Simulation summary

* 4H-SiC(000-1) with one H per top C atom, after an uptake of 6.1 HCl nm⁻², removal of one surface atom as SiCl3(g), cell area 0.98 nm²: r2SCAN+rVV10 (remark: not checked against measurements; a rebuilt layer, which a real surface needn't reach; an upper bound; on the hexagonally stacked one of this polytype's two terraces) removal energy (at the easiest site found, with any ligands taken from the surface) 2.97 eV
* formerly bare GaN(10-10) after exchanging 4.1 N per nm² for F at 3 F per N, removal of one surface atom as GaF3(g), cell area 0.99 nm²: RPBE//r2SCAN+rVV10 (remark: not checked against measurements; an upper bound) removal energy (at the easiest site found, with any ligands taken from the surface) 1.52 eV
* Cl-covered Rh(111) at a coverage of 4.0 Cl atoms/nm², starting from the clean surface, removal of one surface atom as Rh(g), cell area 0.75 nm²: rev-vdW-DF2//r2SCAN+rVV10 (remark: not checked against measurements; an upper bound; r2SCAN+rVV10's magnetism here may be an artefact) removal energy (at the easiest site found, with any ligands taken from the surface) 7.15 eV
* diamond(111), with one H on each top C atom, after adsorbing 2.3 H per nm², removal of one surface atom as CH4(g), cell area 0.88 nm²: HSE06//r2SCAN+rVV10 (remark: not checked against measurements; a rebuilt layer, which a real surface needn't reach; an upper bound) removal energy (at the easiest site found, with any ligands taken from the surface) 3.54 eV
* O adsorbed on clean GaAs(110), coverage 17.7 nm⁻², removal of one surface atom as Ga(g), cell area 1.35 nm²: HSE06//r2SCAN+rVV10 (remark: not checked against measurements; a rebuilt layer, which a real surface needn't reach; an upper bound) removal energy (at the easiest site found, with any ligands taken from the surface) 5.74 eV
* β-Si3N4(0001) with 6.0 OH and 6.0 NH per nm², after adsorbing 4.0 HCl per nm², removal of one surface atom as NH3(g), 1.50 nm² cell: r2SCAN+rVV10 (remark: not checked against measurements; a rebuilt layer, which a real surface needn't reach; an upper bound; the starting surface has a lower form) removal energy (at the easiest site found, with any ligands taken from the surface) 1.77 eV
* initially bare Si0.5Ge0.5(100)-p(2×2) with buckled dimers after adsorption of 3.3 H per nm², removal of one surface atom as GeH4(g), cell area 1.23 nm²: r2SCAN+rVV10 (remark: not checked against measurements; an upper bound; one random arrangement of the alloy) removal energy (at the easiest site found, with any ligands taken from the surface) 5.20 eV
* O-covered Ag(100) at a coverage of 24.1 O atoms/nm², starting from the clean surface, removal of one surface atom as AgO(g), cell area 1.33 nm²: rev-vdW-DF2//r2SCAN+rVV10 (remark: not checked against measurements; a rebuilt layer, which a real surface needn't reach; an upper bound; the slab may be too thin) removal energy (at the easiest site found, with any ligands taken from the surface) 4.45 eV